ωB97M-V//ωB97X-D3(BJ) gives the gas-phase dissociative electron attachment e⁻ + InMe2(iPr-amd) → InMe2⁻ + iPr-amd (iPr-amd: N,N'-diisopropylacetamidinato) (remark: not checked against measurements) a thermochemical threshold at 0 K of 2.54 eV.
ωB97M-V//ωB97X-D3(BJ) predicts that the gas-phase dissociative ionization e⁻ + Hf(EtCp)(NMe2) → Hf(EtCp) + NMe2⁺ (rearranged) + 2 e⁻ (remark: not checked against measurements; spin-contaminated) has a thermochemical threshold at 0 K of 9.62 eV.
B2GP-PLYP-D3(BJ)//ωB97X-D3(BJ) gives the gas-phase ion-pair formation e⁻ + SeMe(tBu) → SeMe⁻ + tBu⁺ + e⁻ (remark: not checked against measurements) a thermochemical threshold at 0 K of 7.50 eV.
CCSD(T)//ωB97X-D3(BJ) gives the gas-phase dissociative electron attachment e⁻ + SiCl2(NEt2) → SiCl2 + NEt2⁻ (remark: not checked against measurements) a thermochemical threshold at 0 K of 1.55 eV.
CCSD(T)//ωB97X-D3(BJ) predicts that the gas-phase dissociative ionization e⁻ + Ti(vinyl)4 → Ti(vinyl)3 + C2H3⁺ + 2 e⁻ (remark: not checked against measurements) has a thermochemical threshold at 0 K of 11.38 eV.
CCSD(T)//ωB97X-D3(BJ) predicts that the gas-phase ion-pair formation e⁻ + SiMe2(OtBu) → SiMe2⁻ + OtBu⁺ (rearranged) + e⁻ (remark: not checked against measurements) has a thermochemical threshold at 0 K of 9.32 eV.
r²SCAN-D4//ωB97X-D3(BJ) predicts that the gas-phase dissociative ionization e⁻ + GaMe(NMe2)2 → GaMe(NMe2) + NMe2⁺ (rearranged) + 2 e⁻ (remark: not checked against measurements) has a thermochemical threshold at 0 K of 8.91 eV.
CCSD(T)//ωB97X-D3(BJ) predicts that ion-pair production in the gas phase (e + AsH2(NiPr2) → AsH(NiPr2)⁺ + H⁻ + e) (remark: not checked against measurements) has a thermochemical threshold at 0 K of 8.42 eV.
ωB97M-V//ωB97X-D3(BJ) predicts that the gas-phase ion-pair formation e⁻ + Hf(OMe)4(OMe2) → Hf(OMe)4⁻ + Me2O⁺ + e⁻ (remark: not checked against measurements) has a thermochemical threshold at 0 K of 11.01 eV.
PBE0-D3(BJ)//ωB97X-D3(BJ) predicts that the gas-phase dissociative electron attachment e⁻ + AsMe2(OtBu) → AsMe(OtBu)⁻ + CH3 (remark: not checked against measurements) has a thermochemical threshold at 0 K of 1.95 eV.
CCSD(T)//ωB97X-D3(BJ) gives the reaction NbFCl4(g) + e⁻ → NbFCl3⁺(g) + Cl(g) + 2e⁻ (remark: not checked against measurements; some of this molecule's thresholds have a large triples correction) a thermochemical threshold at 0 K of 10.93 eV.
ωB97M-V//ωB97X-D3(BJ) predicts that the gas-phase dissociative electron attachment e⁻ + ZrCl3(dmae) → ZrCl3 + dmae⁻ (dmae: 2-dimethylaminoethoxo) (remark: not checked against measurements) has a thermochemical threshold at 0 K of 3.86 eV.
r²SCAN-D4//ωB97X-D3(BJ) predicts that the gas-phase dissociative electron attachment e⁻ + YEt2(NH2) → YEt2 + NH2⁻ (remark: not checked against measurements) has a thermochemical threshold at 0 K of 3.54 eV.
PBE0-D3(BJ)//ωB97X-D3(BJ) predicts that the gas-phase ion-pair formation e⁻ + Mg(NHMe)(NEtMe) → Mg(NEtMe)⁻ + NHMe⁺ (rearranged) + e⁻ (remark: not checked against measurements) has a thermochemical threshold at 0 K of 7.99 eV.
B2GP-PLYP-D3(BJ)//ωB97X-D3(BJ) predicts that gas-phase dissociative attachment (e + Cr(C6H6)(CO)3 → CO + Cr(C6H6)(CO)2⁻) (remark: not checked against measurements; the double hybrid and the other functionals disagree; spin-contaminated) has a thermochemical threshold at 0 K of 2.61 eV.
ωB97M-V//ωB97X-D3(BJ) gives the gas-phase ion-pair formation e⁻ + MnCp(C2H4)(CO)2 → Mn(C2H4)(CO)2⁺ + Cp⁻ + e⁻ (remark: not checked against measurements; the double hybrid and the other functionals disagree) a thermochemical threshold at 0 K of 7.93 eV.